TmOBr [R-3m], temperature: 300 by Boltzmann equation in r2SCAN+rVV10 => Tr(κ_L)/3 at 300 K from DFT (r2SCAN) and the Boltzmann transport equation 12.26 W/m·K, r2SCAN BTE phonon thermal conductivity κ_ph in the direction of poorest heat conduction at 300 K 1.63 W/m·K, maximum-to-minimum directional phonon thermal conductivity ratio at 300 K from vdW-corrected r²SCAN 10.8, mean phonon Γ/ω (r2SCAN+vdW, 300 K) 0.9 %, coherence fraction κ_C/(κ_P + κ_C) at 300 K from r2SCAN BTE calculations 1 %